Computed values

[PBE] TiMoS2Se2, sheet (remark: doubtful): work function = 5.42 eV
[PBE] Ba2ZrTiO6 (P4mm): volume = 14.2 Å³/atom